Formula & Symmetry & Theory & Volume [Å³/atom] \\
\hline
ordered Ba0.2Ca0.8O & C2/m, No. 12 & r2SCAN meta-GGA & 15.3 \\